First-principles data

## LiBiZrTiO6 (Cm)
WC results
mean electron mass: 2.27 electron masses

## TiWO5 (I4mm)
r2SCAN meta-GGA results
remark: doubtful
mean electron mass: 0.41 electron masses

## Ga4Al3As7 (Cm), +2.4% (100) biaxial strain, out-of-plane dimension fixed
DFT-LDA results
mean electron mass: 0.05 electron masses

## Sc2In2Al3N7 (R3m), +1.5% biaxial strain in the (0001) plane
DFT (PBEsol) results
mean electron mass: 0.53 electron masses

## PbMg3S2Se2 (Cmmm)
DFT (PBEsol) results
remark: doubtful
mean electron mass: 0.20 electron masses

## SnZn3O4 (P3m1)
DFT-LDA results
remark: doubtful: the gap is so narrow that the bands may be inverted
mean electron mass: 0.55 electron masses

## ordered Mg0.25Zn0.75O (P3m1)
PBEsol+D3 results
mean electron mass: 0.21 electron masses

## InSc3O6 (Pm), at 8 GPa
rev-vdW-DF2 results
mean electron mass: 0.55 electron masses

## HgZn2S3 (P3m1)
WC results
mean electron mass: 0.09 electron masses

## B2 cesium iodide, pressurized to 2 GPa
r2SCAN meta-GGA results
mean electron mass: 0.46 electron masses
measured: CsI (CsCl type, Pm-3m) at ambient pressure: electron mass 0.42 m_e (band mass, not polaron mass)

## beta-magnesium chloride (P-3m1)
DFT (PBEsol) results
mean electron mass: 0.37 electron masses

## Zr3SiO8 (Amm2), in the unit cell of Zr3TiO8
DFT-LDA results
remark: doubtful
mean electron mass: 1.08 electron masses